Computed values

We ran DFT (PBEsol) on In7GaP2As6 (Pmm2, #25) and found that its E_f is -0.20 eV atom⁻¹.
When ZrSnSe2Te2 (P2/m, #10) is calculated with rev-vdW-DF2, the E_f is -0.65 eV atom⁻¹.
We ran DFT (r2SCAN) on InGa2 (I4/mmm, #139) and found that its E_f is 0.12 eV atom⁻¹.
We ran SevenNet-l3i5 (machine-learned potential) on BaRu2Ga5 (Immm, #71) (remark: doubtful: it relaxed to a cell whose proportions differ from the given one's by over 8%) and found that its E_f is -0.38 eV atom⁻¹.
We ran DFT (PBEsol) on Hf2RhNi3Al2 (P3m1, #156) and found that its E_f is -0.71 eV atom⁻¹.
We ran DFT (LDA) on Mo2CrRhN (P4/mmm, #123) (remark: doubtful: it includes the strain energy of another functional's geometry) and found that its E_f is -0.43 eV atom⁻¹.
When Ni2PtAl3 (P3m1, #156) is calculated with hybrid DFT (HSE06), the E_f is -0.42 eV atom⁻¹.
When Na3BiAs6Se12 (P-3) is calculated with PET-OMat-S (machine-learned potential), the E_f is -0.36 eV atom⁻¹.